At the ωB97X-D3(BJ) level, gaseous MoO2HCl (name: chlorohydridodioxomolybdenum) shows a Mo-O distance (center to ligand) of 1.660 Å, a Mo-H distance of 1.702 Å, a Mo-Cl distance of 2.244 Å, a Cl-Mo-H angle of 111 degrees, a Cl-Mo-O angle of 114 degrees and a H-Mo-O angle of 104 degrees.

At the ωB97X-D3(BJ) level, the gas-phase reaction MoCl5 + B(OH)(OSiH3)2 → Mo(OB(OSiH3)2)Cl4 + HCl (second reactant: a molecular model of boron's hydroxyl; surface modeled: silica) shows a Mo-O distance (new bond in the first product) of 1.77 Å, a Mo-O Mayer bond order (new bond in the first product) of 1.15, a Hirshfeld charge on the Mo in the first product of 0.74 e, a H-Cl distance (new bond in the second product) of 1.28 Å and a H-Cl Mayer bond order (new bond in the second product) of 0.99.

At the B3LYP-D4/C-PCM level, the first transition state (TS1) along the pathway by which HCl breaks the Mo–O bond of MoO2(OH)-OMoO2OH (a cluster representing MoO3) in water (3 further explicit waters, etchant at 1 mol/L, its parts already together, a path on which the metal first binds the new group; at this point: Mo-Cl forms) shows a Mo-O distance (bond to the leaving group) of 1.893 Å, a magnitude of the imaginary frequency of 206 cm-1, a Mo-Cl distance (forming bond) of 2.979 Å and an angle between the forming bond and the bond to the leaving group of 78 degrees.

At the ωB97X-D3(BJ) level, gaseous Mo(O)H⁺ (triplet, cation of: hydridooxomolybdenum) shows a Mo-O distance of 1.604 Å, a Mo-H distance of 1.689 Å and a H-Mo-O angle of 106 degrees.

According to PBE0-D3(BJ), gaseous MoO2Cl2(CO) has a Mo-O distance (centre to ligand) of 1.662 Å, a Mo-Cl distance (centre to ligand) of 2.258 Å, a Mo-C distance (centre to ligand) of 3.073 Å, an intrinsic atomic orbital charge on the central Mo of 1.56 e and a Bader charge on the central Mo of 2.49 e.

At the ωB97X-D3(BJ) level, the gas-phase reaction MoCl4 + CH3OH → Mo(CH3O)Cl3 + HCl shows a Mo-O distance (new bond in the first product) of 1.82 Å, a Mo-O Mayer bond order (new bond in the first product) of 1.06, a Hirshfeld charge on the Mo in the first product of 0.68 e, a H-Cl distance (new bond in the second product) of 1.28 Å and a H-Cl Mayer bond order (new bond in the second product) of 0.99.

According to ωB97X-D3(BJ), the gas-phase reaction MoH2Cp2 + Si(OH)(NH2)3 → MoH(OSi(NH2)3)Cp2 + H2 (second reactant: a molecular model of a silanol on nitride; surface modeled: silicon nitride) has a Mo-O distance (new bond in the first product) of 2.05 Å, a Mo-O Mayer bond order (new bond in the first product) of 0.65, a Hirshfeld charge on the Mo in the first product of 0.51 e, a H-H distance (new bond in the second product) of 0.76 Å and a H-H Mayer bond order (new bond in the second product) of 1.00.

According to B3LYP-D4/C-PCM, the first transition state (TS1) along the pathway by which H3PO4 breaks the Mo–O bond of MoO2(OH)-OMoO2OH (a cluster representing MoO3) in water (3 further explicit waters, etchant at 1 mol/L, a path on which the metal first binds the new group; at this point: Mo-O forms) has a Mo-O distance (bond to the leaving group) of 1.868 Å, a magnitude of the imaginary frequency of 36 cm-1, a Mo-O distance (forming bond) of 3.146 Å and an angle between the forming bond and the bond to the leaving group of 75 degrees.

According to ωB97X-D3(BJ), the gas-phase reaction MoCl5 + H2O2 → Mo(OOH)Cl4 + HCl has a Mo-O distance (new bond in the first product) of 1.88 Å, a Mo-O Mayer bond order (new bond in the first product) of 1.32, a Hirshfeld charge on the Mo in the first product of 0.69 e, a H-Cl distance (new bond in the second product) of 1.28 Å and a H-Cl Mayer bond order (new bond in the second product) of 0.99.

At the ωB97X-V level, the product complex of the gas-phase ligand exchange MoO2(acac)2 + AlH3 → MoH(O)2(acac) + AlH2(acac) (singlet; acac: acetylacetonate) shows a Mo-O distance (bond that the reaction breaks) of 3.83 Å, a Mo-O Mayer bond order (bond that the reaction breaks) of 0.00, a Al-H distance (bond that the reaction breaks) of 3.15 Å, a Al-H Mayer bond order (bond that the reaction breaks) of 0.00, a Mo-H distance (bond that the reaction forms) of 1.69 Å and a Mo-H Mayer bond order (bond that the reaction forms) of 0.95.

According to ωB97X-D3(BJ), the gas-phase reaction MoOF4 + CH3OH → MoO(CH3O)F3 + HF has a Mo-O distance (new bond in the first product) of 1.83 Å, a Mo-O Mayer bond order (new bond in the first product) of 1.08, a Hirshfeld charge on the Mo in the first product of 1.07 e, a H-F distance (new bond in the second product) of 0.93 Å and a H-F Mayer bond order (new bond in the second product) of 0.97.

According to PBE0-D3(BJ), gaseous Mo(O)HCl2 has a Mo-O distance (centre to ligand) of 1.640 Å, a Mo-H distance (centre to ligand) of 1.664 Å, a Mo-Cl distance (centre to ligand) of 2.252 Å, an intrinsic atomic orbital charge on the central Mo of 1.23 e and a Bader charge on the central Mo of 2.02 e.

At the ωB97X-D3(BJ) level, the gas-phase reaction MoOF4 + Si(OCH3)(OSiH3)3 → MoO(CH3O)F3 + SiF(OSiH3)3 (second reactant: a molecular model of a methoxy group; surface modeled: silica) shows a Mo-O distance (new bond in the first product) of 1.83 Å, a Mo-O Mayer bond order (new bond in the first product) of 1.08, a Hirshfeld charge on the Mo in the first product of 1.07 e, a Si-F distance (new bond in the second product) of 1.58 Å, a Si-F Mayer bond order (new bond in the second product) of 1.22 and a Hirshfeld charge on the Si at the reaction site in the second product of 0.63 e.

At the ωB97X-D3(BJ) level, gaseous MoO(NMe2)2 (name: bis(dimethylamido)oxomolybdenum) shows a Mo-O distance of 1.660 Å, a Mo-N distance (center to ligand) of 1.919 Å, a N-Mo-N angle of 126 degrees and a N-Mo-O angle of 117 degrees.

At the PBE0-D3(BJ) level, gaseous MoO2(NEtMe)2 shows a Mo-O distance (centre to ligand) of 1.692 Å, a Mo-N distance (centre to ligand) of 1.933 Å, an intrinsic atomic orbital charge on the central Mo of 1.66 e and a Bader charge on the central Mo of 2.54 e.

At the ωB97X-D3(BJ) level, the gas-phase oxygen transfer MoOF4 + CO → MoF4 + CO2 shows a Mo-O distance (reacting bond in the first reactant) of 1.63 Å, a Mo-O Mayer bond order (reacting bond in the first reactant) of 2.07 and a Hirshfeld charge on the Mo in the first reactant of 1.13 e.